- H loss from adsorbed HCHO to give HCO* and H* on Ru(0001) after preadsorption of 1.9 C5H5 per nm², in-plane cell area 1.59 nm²: harmonic transition-state theory on RPBE//rev-vdW-DF2 (remark: any barrier to entering the layer is left out; may be too fast, as any rise to the separated fragments isn't counted; a reactant or product has no intact minimum) log₁₀ of the reaction probability per gas-surface collision at 300 °C, without blocking by the layer -0.4
- reaction MoH2(EtCp)2* → MoH(EtCp)2* + H* on Mo(110) precovered with 9.1 CO per nm², in-plane cell area 1.75 nm²: harmonic transition-state theory on RPBE//rev-vdW-DF2 (remark: may be too fast, as any rise to the separated fragments isn't counted) log₁₀ of the reaction probability per gas-surface collision at 300 °C, without blocking by the layer -21.5
- elementary step Si<sub>3</sub>H<sub>8</sub>* → SiH<sub>3</sub>SiH<sub>2</sub>* + SiH<sub>3</sub>* over the Si termination of Mo<sub>3</sub>Si(110) in the presence of preadsorbed iodine (5.9 atoms/nm²), in-plane cell area 1.35 nm²: harmonic transition-state theory on optB88-vdW//rev-vdW-DF2 (remark: the same calculation in rev-vdW-DF2 missed its lab check on clean surfaces' barriers; the layer rearranges into a higher form than its reference, and a lower one may exist; no saddle, and the path may rise further) log₁₀ of the reaction probability per gas-surface collision at 300 °C, without blocking by the layer -17.7
- reaction Rh(cod)(Cp)* → Rh(cyclo[CH2CH2CHCHCH2CHCHCH])(Cp)* + H* on Rh(211) precovered with 1.1 (Cp) per nm², 1.78 nm² cell, cod: 1,5-cyclooctadiene: harmonic transition-state theory on r2SCAN+rVV10//rev-vdW-DF2 (remark: the same calculation in rev-vdW-DF2 missed its lab check on clean surfaces' barriers; the slab's lower magnetic state isn't used; may be too fast, as any rise to the separated fragments isn't counted) log₁₀ of the reaction probability per gas-surface collision at 300 °C, without blocking by the layer 0.0